Calculated properties

We ran DD-PBE0 on HSE06 geometries on the (C_B + v_N) complex in c-boron nitride (charge +1, spin 1/2, about C3v symmetry, nucleus: N with 1 C at 1.47 Å and 3 B at 1.58 to 1.59 Å, 1.47 Å from the atom with the most spin, mean of 3 alike) and found that its ¹⁴N Fermi contact hyperfine constant is 1.27 MHz, its axial part b of the ¹⁴N hyperfine interaction (A∥ = a_iso + 2b) is 1.94 MHz, its quadrupolar coupling constant CQ for nitrogen-14 is 2.35 MHz and its spin density integrated over the atom's Voronoi cell is 0.021 electrons.

We ran r2SCAN on HSE06 geometries on the (S_N + Ti_Al) complex in aluminum nitride (charge +1, spin 1/2, about Cs symmetry, nucleus: N with 3 Al at 1.86 to 1.88 Å and 1 Ti at 1.99 Å, 1.99 Å from the atom with the most spin, mean of 2 alike) and found that its quadrupolar coupling constant CQ for nitrogen-14 is -0.65 MHz and its spin density integrated over the atom's Voronoi cell is 0.029 electrons.

We ran RPBE//rev-vdW-DF2 on the reaction W(C6H6)2(g) + 6 O2(g) → W(s) + C6H6(g) + 6 CO2(g) + 3 H2(g) (remark: this method missed its lab check, putting depositions too far uphill) and found that its ΔE_elec of reaction is -26.09 eV, its Gibbs free energy change at 200 °C for gaseous reactants and products each at 1 bar is -28.13 eV, its Gibbs free energy change at 300 °C for gaseous reactants and products each at 1 bar is -28.48 eV and its Gibbs free energy change at 400 °C for gaseous reactants and products each at 1 bar is -28.85 eV.

We ran r2SCAN meta-GGA on a Ga atom (bonded to 4 O; 3.96 Å from the defect) at an O vacancy holding two H (charge 0; as two H on metals; the missing O was bonded to 3 Ga; nearest metals Ga at 1.8 Å, Ga at 1.9 Å, Ga at 2.0 Å, Ga at 2.8 Å and Ga at 3.2 Å) in amorphous Ga2O3 (remark: not checked against measurements; a learned potential made the glass; with the core hole its sign may differ) and found that its Ga 1s binding energy shift without final-state effects, relative to the Ga average in the defect-free film is -0.01 eV and its initial-state gallium 1s core-electron binding energy minus that of the same atom without the defect is -0.05 eV.

We ran optB88-vdW//rev-vdW-DF2 on the decomposition of the HF adsorbate to F and H adatoms on mixed Al/Ru-terminated RuAl(110) (remark: not checked against measurements) and found that its reaction energy for separately adsorbed reactants and products is -1.30 eV.

When an O atom (neighbours Ga at 1.81 Å (which has 4 O), Ga at 1.88 Å (5 O), In at 2.14 Å (6 O)) in a-InGaO (In:Ga = 1:2) (sample 6, generated by quenching, no defect introduced) is calculated with r2SCAN meta-GGA (remark: not checked against measurements; a learned potential made the glass), the O 1s binding energy shift without final-state effects, relative to the O average in the defect-free film is -0.36 eV.

When an ordered monolayer of the thiol C6H5F9S (R-SH → RS* + ½ H2, R = 1H,1H,2H,2H-perfluorohexyl) on pristine (0001) facet of Ru (areal density 2.65 nm⁻², 1-molecule supercell) is calculated with BEEF-vdW on rev-vdW-DF2 geometries (remark: this kind of calculation missed its lab check; such changes were mostly too negative), the overlayer-induced change in work function ΔW is -0.16 eV.

When an O atom (bonded to 1 Ga and 3 Zn; 2.83 Å from the defect) at an O vacancy holding one H (charge -1; as H on metal; the missing O was bonded to 2 Ga and 2 Zn; nearest metals Zn at 1.8 Å, Zn at 2.2 Å, Ga at 2.7 Å, Ga at 3.1 Å and Ga at 3.4 Å) in amorphous InGaZnO_x (In/Ga/Zn molar ratio 1/3/6) is calculated with LAK on r2SCAN geometries (remark: such values missed their lab check; a learned potential made the glass; it may ionize in a larger cell; metals trap two of the electrons, and in HSE06 such forms are almost never as stable as charge +1; the sign means little, as η is near 1), the ¹⁷O QCC (C_Q) is -2.01 MHz.

When the gas-phase protolysis Hf(N(CH3)2)4 + (CH3)3CNH2 → Hf((CH3)3CNH)(N(CH3)2)3 + HN(CH3)2 is calculated with PBE0-D3(BJ)//ωB97X-D3(BJ) (remark: the same calculation in ωB97M-V missed its lab check on activation energies; the saddle lies below the separated products), the activation enthalpy at 298 K relative to the separated reactants on the singlet surface is -2.6 kJ mol⁻¹.

When amorphous Ru54Al36O10 (melt-quenched, atoms at rest) is calculated with r2SCAN + Kubo-Greenwood on PBEsol geometries (remark: this method missed its lab check on glasses; its elements have begun to separate, so it may depend on the cell's size; a learned potential made the glass), the residual electrical resistivity ρ_res is 209 μΩ-cm.

We ran HSE06 hybrid DFT on the point defect Ta_Hf in hafnium dioxide (No. 29) (charge -2, spin 1/2, about C1 symmetry, nucleus: Ta with 6 O at 2.06 to 2.37 Å, part of the defect and with the most spin) (remark: transition-metal guests' couplings missed their lab check; this charge is never the stable one; much of the isotropic part may be the PAW potential's error; the PAW potential made test molecules' isotropic parts too large; the electron may be partly the host's own; the orbital term is left out, and may be large; the isotropic part lacks core polarization; in a test radical the isotropic part was over 25% off the all-electron value) and found that its A_iso(¹⁸¹Ta) is -219 MHz.

We ran r2SCAN meta-GGA on Br at the Mo(001)/TiN(001) coincidence interface (1 solute per 0.79 nm², 8:9 surface unit cell match, twist angle 45°, TiN strain -0.7% and -0.7%) (remark: not checked against measurements; an idealized interface, with no sites tried inside the TiN) and found that its E_seg,FS (solute, bulk Mo substitutional site to TiN fracture surface, negative if bound) is -5.98 eV.

We ran rev-vdW-DF2//r2SCAN+rVV10 on the reaction CH3* + H* → CH4(g) (recombinative desorption) at two top atoms that face each other across a trough (Si-CH3 and Si-H) on otherwise H-terminated Si(110) (1.25 nm² slab cell) (remark: not checked against measurements) and found that its reaction energy with products at infinite separation is 1.95 eV, its energy change of reaction up to the adsorbed products is 1.84 eV and its energy of desorption of the gaseous product is 0.10 eV.

We ran r2SCAN with HSE06 band edges on vanadium replacing B in cubic boron arsenide (No. 216) (growth conditions chosen to minimise the dopant's formation energy, chemical potentials of -1.84 eV (V) and -0.24 eV (B) referenced to the elements) (remark: not checked against measurements) and found that its formation energy at the VBM for charge state +2 is 4.31 eV, its formation energy at the VBM for charge state +1 is 4.16 eV, its formation energy at the VBM for charge state 0 is 4.56 eV, its formation energy at the VBM for charge state -1 is 5.64 eV, its formation energy at the VBM for charge state -2 is 8.02 eV and its formation energy with the Fermi level at midgap is 4.56 eV.

When (0001)-oriented wurtzite Al0.67Sc0.33N between short-circuited titanium-terminated TiN(111) electrodes (8 cation planes thick, ordered alloy with zigzag chains of the rarer cation, rock-salt TiN strained to fit the film, single domain, with Si in place of all the outermost cations at its top interface, polarized away from the top interface) is calculated with RPBE on r2SCAN+rVV10 geometries (remark: not checked against measurements; the electrode is strained by up to 5.6%; an interface reacted; carriers spilled into the film in r2SCAN+rVV10, so barriers and fields reflect a pinned band edge, not the interface), the change in electron barrier height at the top interface relative to the stoichiometric interface is -1.05 eV.

We ran ωB97M-V//ωB97X-D3(BJ) on the vapor-phase conversion of CoCl2 into CoH(CH3O)Cl2 via CH3OH oxidative addition (remark: this method missed its lab check on activation energies) and found that its H(TS) − H(separated reactants) at 298 K on the doublet (S = 1/2) surface is 266.2 kJ mol⁻¹.